Formula & Space group & Method & Remark & Enthalpy of formation [eV atom⁻¹] \\
\hline
C4 Ge2 Si5 Zr1 & P3m1 & DFT (LDA) & doubtful: it includes the strain energy of another functional's geometry & 0.2 \\
ordered Cs0.5Rb0.5Au & P4/mmm & OFR2 & - & -0.2 \\
Mg1 P1 Se1 & Pmn2_1 & DFT (r2SCAN) & - & -0.5 \\
Ag1 Cu1 Mg1 Se2 & P2/c & MS-B86bl & - & -0.4 \\
LiAgNb2O6 & R3 & MACE-MPA-0+D3(BJ) (machine-learned potential) & - & -2.3 \\
La1 Mg2 O6 Ta1 & P2_1/c & DFT (PBEsol) & - & -2.9 \\
Be5 Hg1 S3 Se3 & P3m1 & BEEF-vdW & - & -0.7 \\
ordered ZnS0.5Se0.5 & I-42d & r2SCAN+D4 & - & -0.9 \\
Cl6 Na2 Rb1 Rh1 & R3 & hybrid DFT (HSE06) & - & -1.5 \\
ordered CdSe0.5Te0.5 & P4/nmm & DFT (PBEsol) & - & -0.3 \\
N2 Y1 Zr1 & R-3m & MS0 & - & -1.9 \\
Mg2 O3 Zn1 & P-6m2 & MACE-MPA-0 (machine-learned potential) & - & -2.4 \\
C3 Si2 & Imm2 & hybrid DFT (HSE06) & - & 0.4 \\
Cu1 Ga1 Pd2 & P4/mmm & r2SCAN+rVV10 & - & -0.5 \\
Ba2 F2 Fe2 O1 S2 & I4/mmm & DFT (LDA) & doubtful: it includes the strain energy of another functional's geometry & -2.2 \\
Ge2 La1 Pd1 Zn1 & I-4m2 & rSCAN & doubtful: it includes the strain energy of another functional's geometry & -0.8 \\